{"compound": "AgCu2TaSe4", "space_group": "P-42m", "system": "(100)-oriented surface, top layer a half-occupied layer of Cu, then 2 Se, from the bulk band edges", "method": "r²SCAN+rVV10", "electron affinity [eV]": 3.04}
{"compound": "baddeleyite-type scandium oxyfluoride", "system": "(11-1)-oriented surface, top layer F, then O, from the bulk band edges", "method": "HSE06 hybrid DFT", "electron affinity [eV]": 1.53}
{"compound": "Zn2OS", "space_group": "I-42d", "system": "(110)-oriented surface, top layer Zn, then OS, from the bulk band edges", "method": "HSE06 hybrid DFT", "electron affinity [eV]": 4.16}
{"compound": "BaYAgO3", "space_group": "P21/m", "system": "(100)-oriented surface, top layer Ba, then O, from the bulk band edges", "method": "r2SCAN meta-GGA", "electron affinity [eV]": -0.71}
{"compound": "Al2Si2O5(OH)4", "space_group": "Cc", "system": "(010)-oriented surface, top layer SiO (out of AlSiO2H), then O, O, H, AlOH (out of AlSiO2H) and SiO2, from the bulk band edges", "method": "r²SCAN+rVV10", "electron affinity [eV]": 2.47}
{"compound": "HgCdTe2", "space_group": "P3m1", "system": "(10-12)-oriented surface, top layer a half-occupied layer of Cd, then Te, from the bulk band edges", "method": "r²SCAN+rVV10", "electron affinity [eV]": 5.24}
{"compound": "KGdPdO3", "space_group": "C2/m", "system": "(100) surface, ending in O over GdO, from the bulk band edges", "method": "HSE06 hybrid DFT", "electron affinity [eV]": 1.90}
{"compound": "cubic CsGeBr3", "space_group": "Pm-3m", "system": "(111) surface, ending in half a plane of Ge over CsBr3, from the bulk band edges", "method": "r²SCAN+rVV10", "electron affinity [eV]": 3.48}
{"compound": "omeiite (OsAs2)", "space_group": "Pnnm", "system": "(010)-oriented surface, top layer As, then Os, from the bulk band edges", "method": "r2SCAN meta-GGA", "electron affinity [eV]": 4.73}
{"compound": "Ca2CrN3", "space_group": "P-1", "system": "(010)-oriented surface, top layer Ca, then N, from the bulk band edges", "method": "r2SCAN meta-GGA", "remark": "The ionisation energy lies outside the usual range, so it may be wrong", "electron affinity [eV]": 0.71}
{"compound": "lead aluminate", "space_group": "Ama2", "system": "(010)-oriented surface, top layer 2 Al, then 3 O, from the bulk band edges", "method": "HSE06 hybrid DFT", "electron affinity [eV]": 2.38}
{"compound": "WO3", "space_group": "P212121", "system": "(010) surface, ending in half a plane of WO over O, from the bulk band edges", "method": "HSE06 hybrid DFT", "electron affinity [eV]": 6.44, "observed": "WO3 (P21/c): electron affinity = 6.4 eV"}
{"compound": "CaBiS2F", "space_group": "P4/nmm", "system": "(001)-oriented surface, top layer S, then Bi, from the bulk band edges", "method": "r²SCAN+rVV10", "electron affinity [eV]": 4.25}
{"compound": "Cs2PdH4", "space_group": "P42/mnm", "system": "(101)-oriented surface, top layer Cs, then 2 H, from the bulk band edges", "method": "HSE06 hybrid DFT", "electron affinity [eV]": 0.52}
{"compound": "CuMg2GaS4", "space_group": "I-42m", "system": "(001)-oriented surface, top layer a half-occupied layer of Mg, then 2 S, from the bulk band edges", "method": "HSE06 hybrid DFT", "electron affinity [eV]": 4.38}
{"compound": "CaWF5", "space_group": "C2/c", "system": "(10-2) surface, ending in F over CaWF3, from the bulk band edges", "method": "HSE06 hybrid DFT", "electron affinity [eV]": 1.39}
{"compound": "C6H6O4", "space_group": "P21/m", "system": "(10-2)-oriented surface, top layer a half-occupied layer of H, then H (out of CH), C (out of C2O), O (out of H2O), O (out of C2H2O), C2H2 (out of C2H2O), 2 H (out of H2O), CO (out of C2O), C (out of CH), CO, a half-occupied layer of H and CO, from the bulk band edges", "method": "r²SCAN+rVV10", "electron affinity [eV]": 2.71}
{"compound": "Ag2AlBS4", "space_group": "I-4", "system": "(110)-oriented surface, top layer S, then AgB, from the bulk band edges", "method": "r2SCAN meta-GGA", "electron affinity [eV]": 3.51}
{"compound": "PZT 25/75", "space_group": "I4mm", "system": "(100)-oriented surface, top layer a half-occupied layer of Pb4O4, then ZrTi3O8, from the bulk band edges", "method": "r2SCAN meta-GGA", "electron affinity [eV]": 2.93}
{"compound": "Na3Mn2SbO6", "space_group": "C2/m", "system": "(131)-oriented surface, top layer O, then Na3Mn2SbO4, from the bulk band edges", "method": "HSE06 hybrid DFT", "electron affinity [eV]": 1.85}
{"compound": "Mg2TaN3", "space_group": "Cmc21", "system": "(110) surface, ending in MgN over MgTaN, from the bulk band edges", "method": "r2SCAN meta-GGA", "electron affinity [eV]": 1.68}
{"compound": "CO2", "space_group": "P42/mnm", "system": "(101) surface, ending in O over C, from the bulk band edges", "method": "r²SCAN+rVV10", "electron affinity [eV]": 1.82}
{"compound": "Y2Co(SO4)2(TeO3)2", "space_group": "P-1", "system": "(001)-oriented surface, top layer Y, then O, from the bulk band edges", "method": "r²SCAN+U", "electron affinity [eV]": 3.33}
{"compound": "Cu6SnWSe8", "space_group": "F-43m", "system": "(100)-oriented surface, top layer a half-occupied layer of Cu2Sn, then 4 Se, from the bulk band edges", "method": "HSE06 hybrid DFT", "electron affinity [eV]": 4.49}
{"compound": "BiScWO6", "space_group": "P-31c", "system": "(0001)-oriented surface, top layer a half-occupied layer of Bi, then 3 O, from the bulk band edges", "method": "r2SCAN meta-GGA", "electron affinity [eV]": 3.21}
{"compound": "Ag2HgGeS4", "space_group": "Pc", "system": "(010) surface, ending in 2 S over AgHg, from the bulk band edges", "method": "r2SCAN meta-GGA", "electron affinity [eV]": 5.08}
{"compound": "NaP15", "space_group": "P-1", "system": "(1-10)-oriented surface, top layer a half-occupied layer of Na, then P, from the bulk band edges", "method": "HSE06 hybrid DFT", "electron affinity [eV]": 3.15}
{"compound": "Ba2Sn", "space_group": "Pnma", "system": "(101) surface, ending in BaSn over Ba, from the bulk band edges", "method": "HSE06 hybrid DFT", "electron affinity [eV]": 2.29}
{"compound": "CuAuAl2Te4", "space_group": "I-4", "system": "(101) surface, ending in Cu over Te, from the bulk band edges", "method": "r²SCAN+rVV10", "electron affinity [eV]": 3.66}
{"compound": "CdZnSn2As4", "space_group": "I-4", "system": "(110)-oriented surface, top layer ZnSnAs2, then As, from the bulk band edges", "method": "HSE06 hybrid DFT", "electron affinity [eV]": 4.74}
{"compound": "TbAl3Cl12", "space_group": "P3112", "system": "(10-12)-oriented surface, top layer Cl, then Cl and 2 Cl, from the bulk band edges", "method": "HSE06 hybrid DFT", "remark": "4f levels left out", "electron affinity [eV]": 3.20}
{"compound": "BaSn3O4", "space_group": "P-62c", "system": "(21-30)-oriented surface, top layer Sn, then Sn, 2 O (out of Sn2O2), BaO (out of BaSnO), BaO, Sn, Sn, SnO2 (out of Sn2O2) and 2 O, from the bulk band edges", "method": "r2SCAN meta-GGA", "electron affinity [eV]": 2.68}